Computed values

Crystal  Symmetry  Case  Method  Remark  Result
Zr2Ti3V3N4  Pm  -  DFT (PBEsol)  -  density of states within about 0.4 eV of the Fermi energy 0.634 states/eV per atom
RuO2  Pa-3  Se substituting for O, 1 in 32  HSE06 hybrid DFT  -  density of states within about 0.4 eV of the Fermi energy 0.280 states/eV per atom
BaGe3Pt  I4mm  -  r2SCAN+rVV10  -  density of states within about 0.4 eV of the Fermi energy 0.322 states/eV per atom
Cr2P4RhRu  Pm  -  DFT (PBEsol)  not the ground state  density of states within about 0.4 eV of the Fermi energy 0.688 states/eV per atom; spin polarization P close to the Fermi level -3.68 %; G_Hill 106.2 GPa; Young's modulus E in the Hill approximation 268.7 GPa; maximum zone-centre vibrational frequency of the computational cell 440.6 cm⁻¹; largest local spin magnetic moment μ_spin 0.812 Bohr magnetons